{"formula": "an O vacancy near the interface of Al2O3 on GaN(0001)", "case": "4.8 Å into the amorphous Al2O3 from interface 1, the Ga face, (0001), of GaN against Al2O3", "xc": "TASK", "remark": "one site in one model; a metastable level in HSE06; a lower state of another sort isn't counted; a lower structure may be missing; the same calculation in HSE06 missed its lab check", "Et − Ev (+2/+1), GaN [eV]": 1.52}
{"formula": "an N dangling bond (backed by three Ga) with S in place of the N near the interface of SiO2 on the polar faces of GaN", "case": "1.1 Å into the GaN from interface 2, the N face, (000-1), of GaN against SiO2", "xc": "DFT (r2SCAN)", "remark": "one site in one model; a metastable level in HSE06; the same calculation in HSE06 missed its lab check", "Et − Ev (+1/0), GaN [eV]": 0.08}